a free-standing (101) film of 6 cation layers cut from tetragonal (P42/nmc) Hf0.5Zr0.5O2, indexed on a 3.6 × 3.6 × 5.2 Å cell, Hf and Zr in alternate planes, bare, doped with 1 Ce for Hf per 45 Å² cell, dopants in the middle layers / r2SCAN+rVV10 (remark: not checked against measurements) / mean change on doping in the bond vectors of cation layer 1, counted from the surface, mean of both faces 0.07 Å / mean change on doping in the bond vectors of cation layer 2, counted from the surface, mean of both faces 0.07 Å / mean change on doping in the bond vectors of cation layer 3, counted from the surface, mean of both faces 0.10 Å
GaAs (gallium monoarsenide), interstitial Rh atom, charge -1, atom: As with 4 Ga at 2.40 to 2.55 Å and 1 Rh at 2.47 Å, 2.5 Å from the defect / DFT (r2SCAN) / QTAIM atomic charge of As in the ground state -0.63 e / defect-induced change in the Bader charge on arsenic 0.04 e